Computed values

At the HSE06 ΔSCF on r²SCAN+rVV10 geometries level, a C atom (in a molecule with no bond to the surface; bonded to O and Mo; one of 6 alike) of intact adsorbed Mo(CO)6 on amorphous SiO2 with 4.1 OH per nm² (coverage 0.69 per nm²) (remark: its lab check passed, but had no case like this; one small patch, and a learned potential made the glass; the surface is metastable, as it has a lower form) shows a core-level C 1s binding energy (from the vacuum level of the adsorbate-free surface, calibrated to one measured line) of 293.16 eV.